DFT results

DFT-r2SCAN predicts that La2MgTe3Se in Pnma, orthorhombic has a density of 4.82 g/cc, an E_hull (compound itself excluded from the hull) of 74 meV atom⁻¹ and an atomization energy per atom of 4.40 eV/atom.

DFT-r2SCAN gives Re16CuB24 in P-3m1 a density of 13.57 g/cc, an atomization energy per atom of 6.90 eV/atom and a N(E_F) of 0.273 per eV per atom.